DFT results

| compound | system | method | remark | result |
|---|---|---|---|---|
| AB-type thermal ALD cycle (A = RuF5, B = SiH4) for RuSi on the Ru/Si termination of CsCl-type RuSi(110) | doses: 10 Pa for 2 s then 100 Pa for 10 s, with 5 s purges | a mean-field microkinetic model on RPBE//rev-vdW-DF2 (worse than guessing on published processes) | this model missed its lab check; some by-products' volatility is assumed; saturation is unsure, as dense layers rebuild the surface; no growth of RuSi; that may be false, as this functional puts deposition too far uphill; the amount may depend on the film's assumed reach; a gap in growth may be false, as a full layer can jam in the model | net Ru atom uptake per ALD cycle at 300 °C 0.00 atoms/nm²; net Si atom uptake per ALD cycle at 300 °C 0.0062 atoms/nm²; net Ru atom uptake per ALD cycle at 400 °C 0.091 atoms/nm²; net Si atom uptake per ALD cycle at 400 °C 0.14 atoms/nm² |
| thermal ALD of Ru on Ru(0001) from Ru(chd)(CO)3, then chd | doses: 10 Pa for 2 s then 100 Pa for 10 s, with 5 s purges, chd: 1,3-cyclohexadiene | a mean-field microkinetic model on optB88-vdW//rev-vdW-DF2 (worse than guessing on published processes) | this model missed its lab check; the model has no sink for the precursor's carbon, so any that stays limits growth; unlimited, CVD-like growth from an endless supply of gas, with solid C favoured | net Ru atom uptake per ALD cycle at 100 °C 2.5 atoms/nm²; net Ru atom uptake per ALD cycle at 200 °C 24 atoms/nm²; net Ru atom uptake per ALD cycle at 300 °C 490 atoms/nm² |